{"compound": "PdAu₂In", "space_group": "I-4m2", "system": "neutral point defect V(Au) (site 2 of 2), 32-atom cell", "method": "SCAN+rVV10", "electronic DOS in a window of about ±0.4 eV centered on the Fermi energy [states/eV per atom]": 0.340}
{"compound": "BaAgBi", "space_group": "P-6m2", "system": "As substituting for Bi, 12.5% As", "method": "hybrid DFT (HSE06)", "electronic DOS in a window of about ±0.4 eV centered on the Fermi energy [states/eV per atom]": 0.069}
{"compound": "Ti₂W₂AlC₃", "space_group": "P6₃mc", "system": "point defect Ta(Ti) (6-fold site), 25% Ta", "method": "DFT (PBEsol)", "electronic DOS in a window of about ±0.4 eV centered on the Fermi energy [states/eV per atom]": 0.336}
{"compound": "Hf₂ZrIrAu₂Al₃", "space_group": "Amm2", "system": "point defect Nb(Zr), 1 in 4", "method": "DFT (PBEsol)", "electronic DOS in a window of about ±0.4 eV centered on the Fermi energy [states/eV per atom]": 0.534}
{"compound": "PtPd₄Se₈", "space_group": "R-3m", "system": "neutral point defect V(Pd) (site 2 of 2), 52-atom cell", "method": "rev-vdW-DF2", "electronic DOS in a window of about ±0.4 eV centered on the Fermi energy [states/eV per atom]": 0.458}
{"compound": "Pd₆NiAg", "space_group": "P4/mmm", "system": "neutral point defect Ag(Pd) (next to 4 Ag and 8 Pd), 32-atom cell", "method": "hybrid DFT (HSE06)", "remark": "doubtful: the cells may be in different spin or electronic states, so their differences needn't come from the stated change", "electronic DOS in a window of about ±0.4 eV centered on the Fermi energy [states/eV per atom]": 0.441, "spin polarization ratio near the Fermi energy [%]": -44.98, "M_tot per cell [Bohr magnetons]": 12.22, "highest spin moment of any atom [Bohr magnetons]": 1.534}
{"compound": "ordered Hf₀.₃₇₅Ti₀.₆₂₅Si", "space_group": "Pm", "system": "point defect Al(Si) (site 7 of 8), 6.25% Al", "method": "DFT (PBEsol)", "electronic DOS in a window of about ±0.4 eV centered on the Fermi energy [states/eV per atom]": 0.387}
{"compound": "La₄Sn₃", "space_group": "I-43d", "system": "neutral point defect Cᵢ, 28-atom cell", "method": "DFT (LDA)", "remark": "doubtful: the average over energy may be far from the value at the Fermi level itself, and can even change the other way", "electronic DOS in a window of about ±0.4 eV centered on the Fermi energy [states/eV per atom]": 0.632}
{"compound": "SrCu₂O₃", "space_group": "Pmmn", "system": "point defect H(O) (6-fold site), 1 in 24", "method": "SOGGA", "electronic DOS in a window of about ±0.4 eV centered on the Fermi energy [states/eV per atom]": 0.309}
{"compound": "MnFePtNi", "space_group": "Imm2", "method": "OFR2", "electronic DOS in a window of about ±0.4 eV centered on the Fermi energy [states/eV per atom]": 1.128, "highest spin moment of any atom [Bohr magnetons]": 3.101}
{"compound": "Zn₁₃Al₂", "space_group": "R-3m", "system": "neutral point defect Alᵢ, 30-atom cell", "method": "DFT (r2SCAN)", "electronic DOS in a window of about ±0.4 eV centered on the Fermi energy [states/eV per atom]": 0.225}
{"compound": "ScCu2Al3", "space_group": "P6/mmm", "method": "LDA (VWN)", "electronic DOS in a window of about ±0.4 eV centered on the Fermi energy [states/eV per atom]": 0.318}